First-principles data

Task: estimate the r2SCAN + spin-orbit coupling result for Zn2Ir2Co2TaZr in P-4m2.
Answer: orbital magnetic moment of cobalt with spins along c 0.055 μB, orbital magnetic moment of iridium with spins along c 0.033 μB and iridium orbital moment m_orb for S ∥ a 0.021 μB

Task: estimate the r2SCAN result for In4Ag2PtBa in R-3m.
Answer: EFG tensor eigenvalue Vzz for Pt -4.93 ×10²¹ V/m² and platinum electric field gradient (EFG) asymmetry parameter 0.00